First-principles data

crystal	symmetry	case	theory	remark	result
MgZn7Se8	F-43m	As-for-Mg substitution (As_Mg), atomically ordered alloy	DFT (r2SCAN)	-	number of singly occupied orbitals in the +2 charge state 1; number of singly occupied orbitals in the +1 charge state 0.0; number of singly occupied orbitals in the 0 charge state 1; number of singly occupied orbitals in the -1 charge state 0.0; on-site magnetic moment of As in the +2 charge state, integrated over the PAW sphere 0.07 μ_B; on-site magnetic moment of As in the 0 charge state, integrated over the PAW sphere 0.35 μ_B
hydrogen-passivated Si(110) surface with one H per outermost Si atom	-	surface Si atom (bonded to 2 Si, and to 2 O of the adsorbate; 0.9 Å above the adsorbate-free surface's top heavy atom) beside intact adsorbed RuO4, 0.80 nm⁻² coverage	HSE06 ΔSCF on r2SCAN+rVV10 geometries	its lab check passed, but had no case like this; at best metastable, as a reacted form is lower; a bond of the surface opens	Si 2p3/2 binding energy (referenced to the vacuum level of the adsorbate-free surface, calibrated to one measured line) 105.61 eV; Si 2p3/2 BE shift from the substrate signal 1.65 eV